DFT results

| crystal | space group | case | functional | remark | result |
|---|---|---|---|---|---|
| 4H-SiC | P63mc | As on Si's site next to a vacancy of Si, on the hexagonal site of Si and the quasi-cubic site of Si, net spin 3 μB at charge 0 and 2 μB at charge -1, in a metastable form at charge -1 | DD-r2SCAN + one-dimensional multiphonon theory with HSE06 coupling | the same atoms are lower as another defect; the spin is unsure; from an extrapolated curve; other routes probably dominate; such values missed their lab check badly, and real capture can be far faster | electron capture cross section by direct multiphonon emission at 300 K for the defect in charge state 0 4.3e-23 cm²; direct non-radiative multiphonon capture cross-section for holes at 300 K, defect initially in charge state -1 3.5e-24 cm² |
| monoclinic hafnium(IV) oxide | P2₁/c | interstitial W (Wᵢ), μ_tot(q = +3) = 1 μB, μ_tot(q = +2) = 0 μB | DD-r2SCAN + one-dimensional multiphonon theory with HSE06 coupling | other routes probably dominate; such values missed their lab check badly, and real capture can be far faster | electron capture cross section by direct multiphonon emission at 300 K for the defect in charge state +3 1.4e-23 cm² |
| zinc-blende InP | F-43m | Ge on P's site, net spin 1 μB at charge 0 and 0 μB at charge -1 | HSE06 + one-dimensional multiphonon theory | other routes probably dominate; such values missed their lab check badly, and real capture can be far faster | electron capture cross section by direct multiphonon emission at 300 K for the defect in charge state 0 8.4e-24 cm²; electron capture cross section by direct multiphonon emission at 450 K for the defect in charge state 0 6.4e-22 cm²; electron capture coefficient Cn at 300 K by direct multiphonon capture, initial charge state 0 3.5e-16 cm³/s; activation energy of the electron capture cross-section near 300 K, charge state 0 0.31 eV |
| anatase (titanium(IV) oxide) | - | Fe substituting for Ti (FeTi), μ_tot(q = 0) = 4 μB, μ_tot(q = -1) = 5 μB | HISS + one-dimensional multiphonon theory with HSE06 coupling | the host also self-traps holes; from an extrapolated curve; other routes probably dominate; such values missed their lab check badly, and real capture can be far faster | direct non-radiative multiphonon capture cross-section for holes at 300 K, defect initially in charge state -1 5.7e-17 cm² |
| alpha-Al2O3 | R-3c | Bi on Al's site, net spin 0 μB at charge 0 and 1 μB at charge -1 | r2SCAN + one-dimensional multiphonon theory with HSE06 coupling | from an extrapolated curve; depends on where the coupling is taken; such values missed their lab check badly, and real capture can be far faster | electron capture cross section by direct multiphonon emission at 300 K for the defect in charge state 0 1.1e-18 cm² |
| beta-gallium sesquioxide | - | vacancy-Ca pair (VO–CaGa), CN(O site) = 3 Ga at 1.91 Å on average, CN(Ga site) = 6 O at 2.00 Å on average, total moment 0 μ_B in the +1 charge state and 1 μ_B in the 0 charge state | HSE06 + one-dimensional multiphonon theory | one charge is never the lowest (negative U); one vibration describes it poorly; from an extrapolated curve; other routes probably dominate; such values missed their lab check badly, and real capture can be far faster | electron capture cross section by direct multiphonon emission at 300 K for the defect in charge state +1 4.4e-19 cm²; electron capture cross section by direct multiphonon emission at 450 K for the defect in charge state +1 4.5e-17 cm²; electron capture coefficient Cn at 300 K by direct multiphonon capture, initial charge state +1 1e-11 cm³/s; activation energy of the electron capture cross-section near 300 K, charge state +1 0.36 eV |
| rutile SnO2 | P42/mnm | Co on Sn's site, net spin 3 μB at charge 0 and 4 μB at charge -1, in a metastable form at charge 0 | HSE06 + one-dimensional multiphonon theory | a lower electronic state was found; from an extrapolated curve; other routes probably dominate; such values missed their lab check badly, and real capture can be far faster | direct non-radiative multiphonon capture cross-section for holes at 300 K, defect initially in charge state -1 1.1e-17 cm²; direct non-radiative multiphonon capture cross-section for holes at 150 K, defect initially in charge state -1 2.3e-17 cm²; direct non-radiative multiphonon capture cross-section for holes at 450 K, defect initially in charge state -1 6.6e-18 cm²; direct multiphonon hole capture coefficient at 300 K for the defect in charge state -1 1.1e-10 cm³/s; Ea of the hole-capture cross-section σp(T) around 300 K (initial charge state q = -1) -0.03 eV |
| tetragonal strontium titanium trioxide | - | Zn substituting for Ti (ZnTi), μ_tot(q = -1) = 1 μB, μ_tot(q = -2) = 0 μB | DD-r2SCAN + one-dimensional multiphonon theory with HSE06 coupling | one charge is never the lowest (negative U); depends on the cell's size; may include a distortion of the host itself; from an extrapolated curve; other routes probably dominate; such values missed their lab check badly, and real capture can be far faster | direct non-radiative multiphonon capture cross-section for holes at 300 K, defect initially in charge state -2 3e-15 cm² |
| wurtzite GaN | P63mc | S on N's site next to a vacancy of Ga, net spin 2 μB at charge 0 and 1 μB at charge -1 | HISS + one-dimensional multiphonon theory with HSE06 coupling | from an extrapolated curve; other routes probably dominate; such values missed their lab check badly, and real capture can be far faster | direct non-radiative multiphonon capture cross-section for holes at 300 K, defect initially in charge state -1 3.2e-20 cm² |
| monoclinic indium gallium zinc oxide (InGaZnO₄) | P2/m | F-Si pair (Fᵢ–Si_Ga), ordered-cation model, N↑ − N↓ equivalent to 1 μB at q = +1 and 0 μB at q = 0, q = 0 not in its lowest-energy configuration but a metastable one | HISS + one-dimensional multiphonon theory with HSE06 coupling | the same atoms are lower as another defect; one vibration describes it poorly; other routes probably dominate; such values missed their lab check badly, and real capture can be far faster | electron capture cross section by direct multiphonon emission at 300 K for the defect in charge state +1 4.1e-17 cm² |
| monoclinic zirconium(IV) oxide | P2₁/c | C substituting for O (CO), O site type: 3 × Zr at mean 2.09 Å, spin polarization 2 μB at q = +2 and 1 μB at q = +1, metastable minimum used for q = +1 | HSE06 + one-dimensional multiphonon theory | one charge is never the lowest (negative U); the spin is unsure; from an extrapolated curve; other routes probably dominate; such values missed their lab check badly, and real capture can be far faster | electron capture cross section by direct multiphonon emission at 300 K for the defect in charge state +2 4.9e-18 cm²; electron capture cross section by direct multiphonon emission at 150 K for the defect in charge state +2 2.6e-18 cm²; electron capture cross section by direct multiphonon emission at 450 K for the defect in charge state +2 1.3e-17 cm²; electron capture coefficient Cn at 300 K by direct multiphonon capture, initial charge state +2 3.3e-11 cm³/s; activation energy of the electron capture cross-section near 300 K, charge state +2 0.05 eV |
| zinc-blende GaP | F-43m | vanadium (V, which isn't a vacancy) on Ga's site, net spin 2 μB at charge 0 and 3 μB at charge -1 | HSE06 + one-dimensional multiphonon theory | from an extrapolated curve; other routes probably dominate; such values missed their lab check badly, and real capture can be far faster | electron capture cross section by direct multiphonon emission at 300 K for the defect in charge state 0 1.7e-18 cm²; electron capture cross section by direct multiphonon emission at 150 K for the defect in charge state 0 7.4e-20 cm²; electron capture cross section by direct multiphonon emission at 450 K for the defect in charge state 0 1.3e-17 cm²; electron capture coefficient Cn at 300 K by direct multiphonon capture, initial charge state 0 3.2e-11 cm³/s; activation energy of the electron capture cross-section near 300 K, charge state 0 0.13 eV |
| ZrSiO4 | I41/amd | N on O's site, net spin 1 μB at charge +2 and 0 μB at charge +1, in a metastable form at charge +1 | r2SCAN + one-dimensional multiphonon theory with HSE06 coupling | one charge is never the lowest (negative U); the same atoms are lower as another defect; from an extrapolated curve; such values missed their lab check badly, and real capture can be far faster | direct non-radiative multiphonon capture cross-section for holes at 300 K, defect initially in charge state +1 6.8e-19 cm² |
| c-elemental silicon | - | substitutional Cd (CdSi), μ_tot(q = -1) = 1 μB, μ_tot(q = -2) = 0 μB | DD-r2SCAN + one-dimensional multiphonon theory with HSE06 coupling | the carrier changes its orbital on the way; from an extrapolated curve; other routes probably dominate; such values missed their lab check badly, and real capture can be far faster | direct non-radiative multiphonon capture cross-section for holes at 300 K, defect initially in charge state -2 9.4e-24 cm² |
| low quartz (silicon(IV) oxide) | - | Zr-S pair (ZrSi–SO), total magnetization (μB): 0 for q = +2, 1 for q = +1, metastable minimum for q = +1 | HISS + one-dimensional multiphonon theory with HSE06 coupling | it has rearranged away from the named sites; a lower electronic state was found; the carrier changes its orbital on the way; one vibration describes it poorly; from an extrapolated curve; other routes probably dominate; such values missed their lab check badly, and real capture can be far faster | electron capture cross section by direct multiphonon emission at 300 K for the defect in charge state +2 5.2e-21 cm² |
| wurtzite ZnO | P63mc | N on O's site next to a vacancy of Zn, net spin 0 μB at charge +3 and 1 μB at charge +2, in a metastable form at charge +2 | DD-r2SCAN + one-dimensional multiphonon theory with HSE06 coupling | it has rearranged away from the named sites; the same atoms are lower as another defect; one charge is never the lowest (negative U); from an extrapolated curve; such values missed their lab check badly, and real capture can be far faster | electron capture cross section by direct multiphonon emission at 300 K for the defect in charge state +3 2.4e-14 cm² |
| zinc-blende gallium monoarsenide | F4̄3m | vacancy-C pair (VAs–CAs), μ_tot(q = +1) = 1 μB, μ_tot(q = 0) = 0 μB | r2SCAN + one-dimensional multiphonon theory with HSE06 coupling | one charge is never the lowest (negative U); one vibration describes it poorly; one charge would lose its carrier to a band; other routes probably dominate; such values missed their lab check badly, and real capture can be far faster | electron capture cross section by direct multiphonon emission at 300 K for the defect in charge state +1 1.4e-18 cm² |
| wurtzite aluminium nitride | P6₃mc | Pt substituting for Al (PtAl), μ_tot(q = -2) = 1 μB, μ_tot(q = -3) = 0 μB | r2SCAN + one-dimensional multiphonon theory with HSE06 coupling | such values missed their lab check badly, and real capture can be far faster | electron capture cross section by direct multiphonon emission at 300 K for the defect in charge state -2 1.6e-19 cm² |
| hafnium zirconate (HfZrO₄) | Pc | Ag substituting for Hf (AgHf), total magnetization (μB): 2 for q = +1, 1 for q = 0, metastable minimum for q = 0 | HISS + one-dimensional multiphonon theory with HSE06 coupling | the same atoms are lower as another defect; the host also self-traps holes; such values missed their lab check badly, and real capture can be far faster | direct non-radiative multiphonon capture cross-section for holes at 300 K, defect initially in charge state 0 4.4e-15 cm² |
| β-Si3N4 | P63/m | O on N's site next to a vacancy of N, on the N site with 3 Si neighbours at a mean 1.73 Å and the N site with 3 Si neighbours at a mean 1.74 Å, net spin 0 μB at charge -2 and 1 μB at charge -3 | HISS + one-dimensional multiphonon theory with HSE06 coupling | the repulsion is overstated; such values missed their lab check badly, and real capture can be far faster | electron capture cross section by direct multiphonon emission at 300 K for the defect in charge state -2 8.4e-21 cm² |
| alpha-quartz germanium(IV) oxide | - | O vacancy defect (VO), total magnetization (μB): 1 for q = +1, 0 for q = 0, metastable minimum for q = +1 | HISS + one-dimensional multiphonon theory with HSE06 coupling | one charge is never the lowest (negative U); such values missed their lab check badly, and real capture can be far faster | direct non-radiative multiphonon capture cross-section for holes at 300 K, defect initially in charge state 0 1.2e-15 cm² |
| cubic calcium difluoride (CaF₂) | Fm3̄m | interstitial H (Hᵢ), μ_tot(q = +1) = 0 μB, μ_tot(q = 0) = 1 μB | r2SCAN + one-dimensional multiphonon theory with HSE06 coupling | one charge is never the lowest (negative U); one vibration describes it poorly; from an extrapolated curve; other routes probably dominate; such values missed their lab check badly, and real capture can be far faster | electron capture cross section by direct multiphonon emission at 300 K for the defect in charge state +1 7.9e-22 cm² |